Simulation summary

Calculations on TaV2PtN (P4/mmm, No. 123) with DFT-r2SCAN yield an average QTAIM charge of Ta of 1.59 e, an average QTAIM charge of V of 1.19 e, an average QTAIM charge of Pt of -2.05 e and an average QTAIM charge of N of -1.91 e.
Calculations on TiTe3O8 (Ia-3) with DFT-r2SCAN yield an average QTAIM charge of Ti of 2.42 e, an average QTAIM charge of Te of 2.45 e and an average QTAIM charge of O of -1.22 e.
Calculations on Rb2SrCl4 (Pbam) with r²SCAN+rVV10 yield an average QTAIM charge of Rb of 0.86 e, an average QTAIM charge of Sr of 1.63 e and an average QTAIM charge of Cl of -0.84 e.
Calculations on Fr2Hg3Te2 (C2/m, No. 12) with r²SCAN+rVV10 yield an average QTAIM charge of Fr of 0.77 e, an average QTAIM charge of Hg of -0.04 e and an average QTAIM charge of Te of -0.70 e.